First-principles data

beta-silicon nitride, complex of a vacant nitrogen site and aluminum replacing silicon, Cs geometry, charge q = -1 / RPBE at r2SCAN's lattice / average Al–N bond length over 3 bonds to the defect Al 1.884 Å